First-principles data

Cd2ZnSe2Te (P3m1, no. 156) by HSEsol -> calculated Eg^dir 1.326 eV, median optical transition energy E_med 5.483 eV
WAlO4 (C2/m, no. 12), (100) biaxial strain, ε∥ = +3%, ε⊥ = 0 by DFT-PBEsol (remark: doubtful) -> me* 2.12 m_0
S (P21/c, no. 14), under 1.5 GPa by GW (G₀W₀@r²SCAN) -> calculated Eg^dir 3.697 eV
Fe2P2O7 (P21/c, no. 14) by DFT-PBEsol -> largest atomic spin magnetic moment 3.527 μ_B
WNbPt2 (Cmmm, no. 65) by DFT-HSE06 -> calculated band gap Eg 0.00 eV
AuAg2Sn3 (P63/mmc, no. 194) by MS2 (remark: doubtful: it includes the strain energy of another functional's geometry) -> heat of formation -0.11 eV atom⁻¹
Pb4HgSe5 (R-3m, no. 166) by DFT-r2SCAN -> heat of formation -0.55 eV atom⁻¹
TaNO (C2/m), +2.25% shear strain between [100] and [010] by CHGNet 0.3.0 (machine-learned potential) -> E_strained − E_unstrained 0.715 meV per atom, shear stress 0.780 GPa